Simulation summary

Crystal  Case  Functional  Remark  Hopping distance for the barrier crossing [angstrom]  Maximum net displacement of a glass atom in the jump over the barrier [angstrom]  Hopping barrier for that one jump from its shallower minimum, using coarser settings [eV]  Energy barrier for that single jump from its lower-energy side at coarser settings [eV]
BPSG (Si₂₈B₆P₄O₇₅ model, Si:B:P = 14:3:2)  one Xe atom, at one cell's bottleneck, in a ring of 7 Si, 1 B, 3 P and 11 O atoms, centred 2.22 Å from the nearest atom of the undisturbed glass, closest contact Xe to O 2.84 Å  r2SCAN+rVV10  the glass is a bond-switching model  3.8  0.9  0.49  1.06
phosphosilicate glass (PSG) with P:Si = 1:8 (Si₃₂P₄O₇₄ model)  one CO molecule, at one cell's bottleneck, in a ring of 9 Si, 1 P and 10 O atoms, centred 2.22 Å from the nearest atom of the undisturbed glass, closest contact C to O 2.46 Å  r2SCAN+rVV10  the glass is a bond-switching model  5.5  0.3  0.13  1.24
organosilicate glass (SiCOH) with 25% of its bridges as Si-CH₂-Si (Si₃₂C₁₆O₄₈H₃₂ model)  one HCl molecule, at one cell's bottleneck, in a ring of 9 Si, 3 C and 6 O atoms, centred 0.81 Å from the nearest atom of the undisturbed glass, closest contact H to O 1.61 Å  r2SCAN+rVV10  the glass is a bond-switching model; the top is approximate, as no saddle converged  6.9  0.2  1.42  1.52
organosilicate glass (SiCOH) with two methyl groups to three Si (modelled as Si27C18O45H54)  one Cl2 molecule, at one cell's bottleneck, centred 1.81 Å from the nearest atom of the undisturbed glass, closest contact Cl to H 2.61 Å  r2SCAN+rVV10  the glass is a bond-switching model; for the intact gas, which may also react with the glass; a lower path may be missing; the top is approximate, as no saddle converged  0.9  0.4  0.79  0.80
amorphous SiO2 of low density  one Cl2 molecule, at one cell's bottleneck, in a ring of 10 Si and 10 O atoms, centred 2.78 Å from the nearest atom of the undisturbed glass, closest contact Cl to O 2.86 Å  r2SCAN+rVV10  the glass is a bond-switching model  3.4  0.2  0.13  0.44
organosilica glass (SiCOH) with equimolar CH3 and Si (model composition Si₂₂C₂₂O₃₃H₆₆)  one He atom, at one cell's bottleneck, centred 1.33 Å from the nearest atom of the undisturbed glass, closest contact He to H 2.20 Å  r2SCAN+rVV10  the glass is a bond-switching model  3.9  0.7  0.08  0.17
amorphous ZrO₂ network  one Kr atom, at one cell's bottleneck, in a ring of 5 Zr and 5 O atoms, centred 1.79 Å from the nearest atom of the undisturbed glass, closest contact Kr to O 2.52 Å  r2SCAN+rVV10  a learned potential made the glass; bonds of the glass change; a lower path may be missing  4.0  1.3  1.06  1.61
amorphous Si₂N₂O network  one N2 molecule, at one cell's bottleneck, in a ring of 6 Si, 5 N and 1 O atoms, centred 1.83 Å from the nearest atom of the undisturbed glass, closest contact N to N 2.33 Å  r2SCAN+rVV10  a learned potential made the glass; for the intact gas, which may also react with the glass  5.2  0.6  0.52  3.13
a-SiCN:H (21 at.% H, Si₄₆N₃₂C₂₆H₂₈)  one He atom, at one cell's bottleneck, in a ring of 8 Si, 4 C and 4 N atoms, centred 1.65 Å from the nearest atom of the undisturbed glass, closest contact He to H 1.86 Å  r2SCAN+rVV10  the glass is a bond-switching model  6.2  0.1  0.22  0.53
amorphous C₉₆H₅₄ (a-C:H, [H] = 36 at.%)  one CH4 molecule, at one cell's bottleneck, centred 1.52 Å from the nearest atom of the undisturbed glass, closest contact H to H 1.38 Å  r2SCAN+rVV10  the glass is a bond-switching model  6.6  0.3  3.30  4.12
amorphous Si₄O₅N₂ network  one CH4 molecule, at one cell's bottleneck, in a ring of 6 Si, 3 N and 3 O atoms, centred 1.97 Å from the nearest atom of the undisturbed glass, closest contact H to O 1.89 Å  r2SCAN+rVV10  a learned potential made the glass  5.7  0.5  1.06  2.02
H-free a-SiO_xC_y with 9 at.% C (cell composition Si₄₂C₁₀O₆₄)  one CO molecule, at one cell's bottleneck, in a ring of 12 Si, 1 C and 11 O atoms, centred 2.84 Å from the nearest atom of the undisturbed glass, closest contact C to O 2.85 Å  r2SCAN+rVV10  the glass is a bond-switching model; for the intact gas, which may also react with the glass  5.9  0.0  0.11  0.18
amorphous sp²-bonded BN  one NH3 molecule, at one cell's bottleneck, in a ring of 7 B and 7 N atoms, centred 1.29 Å from the nearest atom of the undisturbed glass, closest contact N to B 1.45 Å  r2SCAN+rVV10  the glass is a bond-switching model; bonds of the glass change; for the intact gas, which may also react with the glass; a lower path may be missing  2.8  1.5  1.53  2.07
FSG dielectric (SiOF) with [F] = 7 at.% (Si₃₆F₈O₆₈)  one HCl molecule, at one cell's bottleneck, in a ring of 7 Si and 7 O atoms, centred 2.02 Å from the nearest atom of the undisturbed glass, closest contact H to O 1.80 Å  r2SCAN+rVV10  the glass is a bond-switching model  5.2  0.4  0.40  1.26
H-containing amorphous SiOCN (11 at.% H, simulated as Si₄₀O₄₀N₁₈C₁₀H₁₄)  one CO molecule, at one cell's bottleneck, in a ring of 9 Si, 2 C, 4 N and 3 O atoms, centred 1.94 Å from the nearest atom of the undisturbed glass, closest contact C to H 2.32 Å  r2SCAN+rVV10  the glass is a bond-switching model; for the intact gas, which may also react with the glass  4.9  0.5  0.33  1.07